First-principles data

* MnNi (space group I4_1/amd): DFT-r2SCAN transport spin polarization (negative if minority spins dominate) 0.00 %, minimum plasma frequency over all directions 2.85 eV, largest principal plasma frequency 4.36 eV, product of bulk resistivity and electron mean free path 16.2 10⁻¹⁶ Ω m², ρλ figure of merit along the optimum axis 11.2 10⁻¹⁶ Ω m², ρ0λ along the worst transport axis 20.8 10⁻¹⁶ Ω m²
* PrRu2Si2 (space group I4/mmm): DFT-r2SCAN transport spin polarization (negative if minority spins dominate) 0.00 %, minimum plasma frequency over all directions 3.92 eV, largest principal plasma frequency 5.94 eV, product of bulk resistivity and electron mean free path 14.4 10⁻¹⁶ Ω m², ρλ figure of merit along the optimum axis 9.7 10⁻¹⁶ Ω m², ρ0λ along the worst transport axis 18.9 10⁻¹⁶ Ω m²